Simulation summary

With DFT-r2SCAN, we obtain for the Gd3Si5/Si(111) metal-semiconductor junction, with interfacial Pt an interfacial energy γ of -0.45 J/m^2. Calculations on the LaB6(111) (Pm-3m)/BaHfN2(001) (P4/nmm) interface with r2SCAN+rVV10 with HSE06 band edges (remark: this method failed a lab check: a barrier's change between two metals on one substrate) yield an n-SBH of 1.80 eV and a p-SBH of 0.34 eV. With r2SCAN+rVV10 with HSE06 band edges, we obtain for the Ir2P(100) (Fm-3m)/AlSb(100) (F-43m) interface (remark: this method failed a lab check: a barrier's change between two metals on one substrate) an n-SBH of 1.01 eV and a p-SBH of 0.54 eV. Calculations on Ag2ZnSnS4(001) (I-42m) deposited on BaO2(001) (I4/mmm) with r2SCAN+rVV10 with HSE06 band edges yield a barrier height for holes going from Ag2ZnSnS4 to BaO2 of 0.73 eV and a barrier height for electrons going from BaO2 to Ag2ZnSnS4 of -1.80 eV.